Computed values

r²SCAN ΔSCF on r²SCAN+rVV10 geometries run on amorphous Al2O3 with 7.2 OH groups/nm², F atom (bonded to Al of the surface) of reacted F2 (split into 2 × F (on Al)), surface concentration Γ = 0.90 nm⁻² (remark: its lab check passed, but had no case like this; one small patch, and a learned potential made the glass; the surface is metastable, as it has a lower form; other products may be lower) finished: core-level F 1s binding energy (from the vacuum level of the adsorbate-free surface, calibrated to one measured line) = 690.39 eV
PBEsol ΔSCF on r²SCAN+rVV10 geometries run on Si(110), with one H on each top Si atom, F atom (bonded to Si of the surface; one of 2 alike) of reacted XeF2 (split into Xe (with no bond to the surface) and 2 × F (on Si)), coverage 0.80 per nm² (remark: its lab check passed, but had no case like this; other products may be lower) finished: core-level F 1s binding energy (from the vacuum level of the adsorbate-free surface, calibrated to one measured line) = 690.01 eV
HSE06 ΔSCF on r²SCAN+rVV10 geometries run on β-Si3N4 (0001) facet functionalized with NH2 at 6.0/nm² and NH at 6.0/nm², F atom (bonded to Hf; one of 2 alike) of intact adsorbed HfF4, surface concentration Γ = 0.67 nm⁻² (remark: its lab check passed, but had no case like this) finished: core-level F 1s binding energy (from the vacuum level of the adsorbate-free surface, calibrated to one measured line) = 689.59 eV
RPBE ΔSCF on r²SCAN+rVV10 geometries run on bare Mo(110) surface, F atom (bonded to 3 Mo of the surface) of reacted CF2 (split into CF (on Mo) and F (on Mo)), surface concentration Γ = 0.89 nm⁻² (remark: its lab check passed, but had no case like this; other products may be lower) finished: core-level F 1s binding energy (from the Fermi level, calibrated to one measured line) = 684.60 eV
r²SCAN ΔSCF on r²SCAN+rVV10 geometries run on H/Ru(0001) (1 ML, fcc hollow), F atom (bonded to Ru of the surface) of adsorbed atomic F, surface concentration Γ = 0.99 nm⁻² (remark: its lab check passed, but had no case like this; at best metastable, as a reacted form is lower) finished: core-level F 1s binding energy (from the Fermi level, calibrated to one measured line) = 681.37 eV
r²SCAN ΔSCF on r²SCAN+rVV10 geometries run on bare TiN(100), F atom (in C4F6; bonded to C; F-C 1.30 Å; one of 2 alike) of reacted octafluorocyclobutane (split into C4F6 (on Ti) and 2 × F (on Ti)), coverage 0.86 per nm² (remark: its lab check passed, but had no case like this; other products may be lower; a charge-transfer final state, so the main line may lie higher) finished: core-level F 1s binding energy (from the Fermi level, calibrated to one measured line) = 689.30 eV
HSE06 ΔSCF on r²SCAN+rVV10 geometries run on pristine (-111) facet of m-HfO2, F atom (in C5HF6O2; bonded to C; F-C 1.33 Å; one of 2 alike) of reacted hexafluoroacetylacetone (enol) (split into C5HF6O2 (on Hf) and H (on O)), surface concentration Γ = 0.76 nm⁻² (remark: its lab check passed, but had no case like this; other products may be lower) finished: core-level F 1s binding energy (from the vacuum level of the adsorbate-free surface, calibrated to one measured line) = 694.10 eV
PBEsol ΔSCF on HSE06 geometries run on SiO2/Si(001) stack (structure 2), added F atom (bonded to 1 Si at 1.61 Å; 0.2 Å into the amorphous SiO2 from the interface) at a regular Si-Si bond with added 2 F (charge 0; 1.1 Å into the Si from the interface) in a stack (remark: atoms' shifts narrowly missed their lab check; one small model of the interface) finished: core-level F 1s binding energy (from the valence band maximum of Si, calibrated to one measured line) = 685.83 eV
HSE06 ΔSCF on r²SCAN+rVV10 geometries run on α-cristobalite SiO2(101) with 2.4 OSiMe3 and 2.4 OH per nm², F atom (bonded to Si of the surface; accepting an H bond from O) of reacted SiF4 (split into CH3F3Si (with CH3 from the slab, with no bond to the surface) and F (on Si)), coverage 0.61 per nm² (remark: its lab check passed, but had no case like this; one of several forms of this termination; other products may be lower) finished: core-level F 1s binding energy (from the vacuum level of the adsorbate-free surface, calibrated to one measured line) = 691.56 eV
PBEsol ΔSCF on r²SCAN+rVV10 geometries run on AlN(0001) with 0.75 F per top-layer Al atom, surface F atom (bonded to Al; level with the surface's top heavy atom; one of 3 alike) (remark: its lab check passed, but had no case like this; the slab has an unscreened polarization field) finished: core-level F 1s binding energy (from the vacuum level, calibrated to one measured line) = 690.73 eV
r²SCAN ΔSCF on r²SCAN+rVV10 geometries run on clean Ge(100)-p(2×2) with buckled dimers, F atom (in F2N; bonded to N; one of 2 alike) of reacted NF3 (split into F2N (on Ge) and F (on Ge)), surface concentration Γ = 0.78 nm⁻² (remark: other products may be lower; less sure, as electrons probably drifted into a level that the hole pulls down) finished: core-level F 1s binding energy (from the vacuum level of the adsorbate-free surface, calibrated to one measured line) = 690.33 eV
RPBE ΔSCF on r²SCAN+rVV10 geometries run on bare RuAl (110) substrate, F atom (in F3Si; bonded to Si; one of 2 alike) of reacted SiF4 (split into F3Si (on Ru) and F (on Al and Ru)), surface concentration Γ = 1.00 nm⁻² (remark: its lab check passed, but had no case like this; other products may be lower) finished: core-level F 1s binding energy (from the Fermi level, calibrated to one measured line) = 685.18 eV